tetragonal ordered W0.5Mo0.5Si(110) surface [P4mm, #99], 13.4 Å film | MS-PBEl (remark: doubtful: it includes the strain energy of another functional's geometry) | surface formation energy 2.38 J/m^2
hexagonal GeC(11-20) surface [P-6m2, #187], 8.0 Å film | vdW-DF2 (remark: doubtful: it includes the strain energy of another functional's geometry) | surface formation energy 1.60 J/m^2
tetragonal Cu2AgPt(110) surface [P4/mmm, #123], 5.9 Å film | r²SCAN | surface formation energy 1.64 J/m^2
monoclinic Pd5V2(001) surface [C2/c, #15], 7.0 Å film | GGA-PBEsol | surface formation energy 2.14 J/m^2